First-principles data

DFT (PBEsol) predicts that the (100) surface of BaPd2P4 [I4/mmm] (6.8 Å film) has a specific surface energy of 0.68 J/m2. r2SCAN+SOC predicts that the (010) surface of LaIrAl intermetallic [Pnma] (4.2 Å thick) (remark: doubtful: it includes the strain energy of another functional's geometry) has a specific surface energy of 0.96 J/m2. SOGGA gives the (100) surface of Ba5Mg intermetallic [C2/m] (20.5 Å thick) (remark: doubtful: it includes the strain energy of another functional's geometry) a specific surface energy of 0.36 J/m2. PET-MAD-S 1.6 (machine-learned potential) predicts that the (110) surface of Hf5Rh4Cu intermetallic [P4/mmm] (9.2 Å thick) has a specific surface energy of 1.73 J/m2. PET-OMat-S (machine-learned potential) predicts that the (110) surface of ScVFe2 intermetallic [P4/mmm] (6.2 Å thick) has a specific surface energy of 1.93 J/m2. MACE-MPA-0 (machine-learned potential) gives the (001) surface of Mn2Co [I41/amd] (5.2 Å film) (remark: not the ground state) a specific surface energy of 2.31 J/m2. vdW-DF-cx gives the (110) surface of cobalt zinc silicide Co2ZnSi [Fm-3m] (5.9 Å thick) a specific surface energy of 2.30 J/m2. r2SCAN meta-GGA predicts that the (001) surface of Fe2Ir intermetallic [Cmcm] (4.0 Å thick) (remark: not the ground state; doubtful: it includes the strain energy of another functional's geometry) has a specific surface energy of 1.38 J/m2.